Simulation summary

C₆H₁₂Cl₂CuN₄O₄ (#14); r2SCAN+rVV10; mean Bader charge (Cu): 1.27 e; mean Bader charge (C): 1.01 e; mean Bader charge (O): -1.22 e; mean Bader charge (N): -1.33 e; mean Bader charge (H): 0.37 e; mean Bader charge (Cl): -0.76 e
MoRh₇ (#225); DFT-r2SCAN; colour CIELAB (L*): 90; colour CIELAB (a*): 0.00; colour CIELAB (b*): 1; colour CIELAB (C*): 1
Pb₄Bi₂Te₇ (#166); r2SCAN+rVV10; mean Bader charge (Pb): 0.76 e; mean Bader charge (Bi): 0.79 e; mean Bader charge (Te): -0.66 e
Nb5Ru6Au (Immm); DFT-r2SCAN; states at the Fermi level per eV per atom of its element (Nb 4d): 0.99; states at the Fermi level per eV per atom of its element (Ru 4d): 0.70; states at the Fermi level per eV per atom of its element (Au 5d): 0.13
Sc₆NbTe₂ (#189); DFT-r2SCAN; mean Bader charge (Sc): 1.20 e; mean Bader charge (Nb): -3.62 e; mean Bader charge (Te): -1.78 e
RbIrTe₂ (#166); r2SCAN+rVV10; computed least direct gap: 1.22 eV; computed band gap with spin-orbit coupling: 0.91 eV
WMoS4 (Cmm2); r2SCAN+rVV10; electron mass within layers: 0.70 m_e; electron density of states mass: 1.3 m_e; effective density of conduction states at 300 K: 3.7e+19 per cm³; distance to the next conduction band: 0.06 eV; hole mass: 0.77 m_e; hole mass within layers: 0.77 m_e
C₉H₁₂N₈ (#2); r2SCAN+rVV10; electron effective mass: 5.70 electron masses
DyBiBr₆ (#5); r2SCAN+rVV10; electron mass (at 2° from [101]): 1.1 m_e; electron mass (along b): 3.1 m_e; electron mass (at 5° from [10−1]): 4.9 m_e
MgSO3 (R-3); r2SCAN with spin–orbit coupling; valence spin splitting: 0.00 meV; valence spin splitting coefficient α: 0.00 eV Å; conduction spin splitting: 0.00 meV; conduction spin splitting coefficient α: 0.00 eV Å
CaFeO₃ (#2); r2SCAN+U; magnetic moment: 0.00 μB per atom
Sr₂AgAu₂ (#71); DFT-r2SCAN; elastic constant (C11): 75.3 GPa; elastic constant (C12): 46.9 GPa; elastic constant (C13): 35.4 GPa; elastic constant (C22): 69.8 GPa; elastic constant (C23): 37.0 GPa; elastic constant (C33): 75.7 GPa
TlCdGaF6 (Imma); DFT-r2SCAN; mean Bader basin volume (Tl): 31.3 Å³; mean Bader basin volume (Cd): 14.4 Å³; mean Bader basin volume (Ga): 6.3 Å³; mean Bader basin volume (F): 14.3 Å³
YPt₃Al₉ (#155); DFT-r2SCAN; absorption of a small sphere in water (400 to 700 nm): 9.4 μm²/μm³; absorption of a small sphere in water (700 to 1350 nm): 4.6 μm²/μm³
La₃YSb₄ (#65); r2SCAN+rVV10; formation energy: -1.48 eV per atom
Ca2Ni3AlSi4 (P-4m2); DFT-r2SCAN; interband ε2 (3 eV): 11; interband ε2 (5 eV): 7.2